Computed values

With DD-RSH-CAM, we obtain for Nb on Hf's site in Hf3SnO8 [P2] (site 1a at 0 0 0) a donor level (0/+) above E$_v$ of 4.56 eV, a donor level (0/+) below E$_c$ of 2.25 eV, an acceptor level (-/0) above E$_v$ of 5.46 eV and an acceptor level (-/0) below E$_c$ of 1.34 eV. Calculations on the point defect $\mathrm{N_{Te}}$ in ordered ZnTe$_{0.5}$Se$_{0.5}$ [No. 8] (site 2a at 0.43 0 0.8) with HSE yield an acceptor level (-/0) above E$_v$ of 0.05 eV and an acceptor level (-/0) below E$_c$ of 2.05 eV.